DFT results

Task: estimate the r2SCAN meta-GGA result for TiMo2SiC4 (space group P3m1).
Answer: density of states within about 0.2 eV of the Fermi energy 0.235 states/eV per atom

Q: What does PBEsol+D3(BJ) give for tetragonal MgCu2Zn4 (space group No. 139)?
A: The density of states within about 0.2 eV of the Fermi energy is 0.306 states/eV per atom.